Computed values

| compound | system | method | remark | removal energy (at the easiest site found, with any ligands taken from the surface) [eV] |
|---|---|---|---|---|
| initially unpassivated, dimerized germanium (100) in the buckled p(2×2) structure, after adsorbing 9.4 iodine atoms per nm² | removal of one surface atom as GeI2(g), cell area 1.28 nm² | r2SCAN+rVV10 | not checked against measurements; a rebuilt layer, which a real surface needn't reach; an upper bound | 1.41 |
| Si(110), with one H on each top Si atom, after replacing 9.6 H per nm² by I | removal of one surface atom as SiI(g), 1.25 nm² cell | rev-vdW-DF2//r2SCAN+rVV10 | not checked against measurements; a rebuilt layer, which a real surface needn't reach; an upper bound | 4.35 |
| rearranged F,NH-containing a-Si₃N₄ surface after adsorption of 1.7 HF molecules per nm² | removal of one surface atom as SiF4(g), cell area 1.16 nm² | HSE06//r2SCAN+rVV10 | not checked against measurements; a rebuilt layer, which a real surface needn't reach; an upper bound; one patch of a glass that a learned potential made | 5.86 |
| fluorinated h-La₂O₃(0001) with F, rearranged, in which 3.3 O/nm² have each become 2 F | removal of one surface atom as LaF3(g), cell area 1.20 nm² | rev-vdW-DF2//r2SCAN+rVV10 | not checked against measurements; a rebuilt layer, which a real surface needn't reach; an upper bound; the slab may be too thin | 4.50 |